First-principles data

crystal; case; method; remark; mean initial-state Ge 2p binding-energy shift (relative to the mean line inside the Ge) [eV]; lowest initial-state Ge 2p binding-energy shift (relative to the mean line inside the Ge) [eV]; highest initial-state Ge 2p binding-energy shift (relative to the mean line inside the Ge) [eV]
GeO2/Ge(001); model's 3 Ge atoms bonded to three Ge and one H in the Ge in a stack; PBEsol on HSE06 geometries; "atoms' shifts narrowly missed their lab check; one small model of the interface"; -0.19; -0.28; -0.14